Calculations on rhombohedral Mg5B2 (#166) with r²SCAN yield a total magnetic moment per atom of 0.00 μB per atom.
With r2SCAN+rVV10, we obtain for the (001) surface of orthorhombic Sn3InSb (#74) a γ_surf of 0.70 J/m2.
With r²SCAN, we obtain for monoclinic Au3LaC3 (#11) a total magnetic moment per atom of 0.00 μB per atom.
Calculations on orthorhombic Mg2Gd2O5 (#62) with r²SCAN yield a total magnetic moment per atom of 0.00 μB per atom.
With r2SCAN+rVV10, we obtain for monoclinic Sn2YS3Cl (#8) a ΔH_f of -1.32 eV/atom.
With HSE06, we obtain for orthorhombic CdSrK2Sb2 (#26) a theoretical band gap E_g of 0.90 eV.
With r²SCAN, we obtain for monoclinic Sn2Zn2Sr (#11) a ΔH_f of -0.40 eV/atom.
Calculations on monoclinic OsAlO4 (#12) with r²SCAN yield a ΔH_f of -2.02 eV/atom.